First-principles data

Formula; Case; Method; Remark; Result
HCOOH adsorbed on Ir(111) precovered with 1.9 hfac per nm²; 1.61 nm² cell, hfac: hexafluoroacetylacetonate; RPBE//rev-vdW-DF2; the same calculation in rev-vdW-DF2 missed its lab check on clean surfaces; adsorption energy (negative if bound) 0.12 eV
reaction Ru(PhEt)(chd)* → Ru(PhEt)* + chd* on Ru(10-15) precovered with 5.9 CO per nm²; 1.69 nm² cell, PhEt: ethylbenzene, chd: 1,3-cyclohexadiene; optB88-vdW//rev-vdW-DF2; "the same calculation in rev-vdW-DF2 missed its lab check on clean surfaces' barriers; a bond is so stretched that an adsorbate may be little more than its pieces; an adsorbate's ring lies on the surface, and has nearly left its metal; the barrier may be far too high, as the path may not begin at the reactant's lowest pose; the barrier may be far too high, as the top wasn't joined to the reactant; no saddle, as the path falls straight to the products"; energy of the proposed path's top above the adsorbed reactant 0.57 eV
B4 zinc oxide; Li–Ag complex (Li_i–Ag_Zn), ground-state configuration in each charge state; DD-r2SCAN; not checked against measurements; "relaxation volume (charge 0) 11.5 Å³; slope of the formation energy with tensile biaxial strain in the (001) plane (charge 0) -91 meV/%; slope of the formation energy with tensile strain under uniaxial stress along [100] (charge 0, minimum over orientations) -32 meV/%; slope of the formation energy with tensile strain under uniaxial stress along [100] (charge 0, maximum over orientations) -21 meV/%"
shorted FeCAP made of (001)-oriented Pca21 Hf0.5Zr0.5O2 and Mo(110) electrodes; 8 cation planes thick, ordered alloy, bcc Mo strained to fit the film, abrupt single-domain model, polarization counted from cubic fluorite, with Sc in place of all the outermost cations and 1/2 O removed for each outermost cation at its top interface, polarized away from the top interface, planes counted from the interface that the polarization points away from; r2SCAN+rVV10; not checked against measurements; "density of states at the Fermi level in cation plane 7 0.0081 per eV per cation; density of states at the Fermi level in cation plane 8 0.18 per eV per cation"